DFT results

compound, symmetry, system, functional, mean nearest-neighbour (NN) spacing [Å], extent of the slab's atomic coordinates along the surface normal [Å], closest atom–atom distance [Å]
ZrGa2-type TiAl2 (100), -, 11.8 Å thick film, DFT-PBE, 2.749, 10.03, 2.721
tetragonal Tl2CdGeTe4 (100), "I-42m, no. 121", 4.2 Å thick film, DFT (r2SCAN), 2.883, 2.871, 2.619
Zr2CN, P4/mmm, "(110) surface, 7.0 Å film", DFT-PBE, 2.271, 4.742, 2.198
eta2-AlCu, C2/m, "(100) surface, 3.9 Å film", DFT-PBEsol, 2.421, 2.544, 2.412
Au3AgIn, P3m1, "(11-20) surface, 6.9 Å film", DFT-PBE, 2.784, 5.065, 2.745
NiAl5, P2/m, "(001) surface, 13.1 Å film", DFT (r2SCAN), 2.569, 11.18, 2.510
low quartz (SiO2), -, "(0001) face, 12.9 Å thick film", DFT-PBE, 1.607, 12.13, 1.527
beta-Si3N4, P63/m, "(0001) surface, 7.3 Å film", DFT-PBE, 1.693, 6.444, 1.618